Simulation summary

Crystal & Symmetry & Method & Mean density of states in a window of roughly ±0.2 eV centred on EF [states/eV per atom] & Fermi velocity averaged over the Fermi surface [10⁵ m/s] \\
\hline
Ti2SiO & R3m & LDA+U & 0.679 & 2.472 \\